Calculated properties

Formula & Space group & System & Theory & Remark & Result \\
\hline
4H-silicon carbide & - & Fe incorporated on the C sublattice (Fe(C)), 2a site, CN = 4 (Si), d_avg = 1.89 Å & r2SCAN with HSE06 band edges & such peaks were too low in GaN; this method missed its lab check on levels & emission peak energy for radiative hole capture in charge state 0 1.28 eV \\
ordered In0.125Al0.875N & #8 & Mo incorporated on the In sublattice (Mo(In)), ordered phase of the alloy & r2SCAN with HSE06 band edges & such peaks were too low in GaN & luminescence band maximum for radiative capture of an electron by the defect with charge +2 2.04 eV \\